DFT results

[r2SCAN+rVV10] atomic N on hydroxylated monoclinic ZrO2(001) bearing 7.5 bridging OH per square nanometre, coverage 0.93 per nm² (remark: a bond of the surface opens): shortest bond from adsorbate N to surface Zr = 2.14 Å, shortest bond from adsorbate N to surface O = 1.31 Å, shortest hydrogen bond (O-H···N, from the surface's H to the acceptor) = 2.21 Å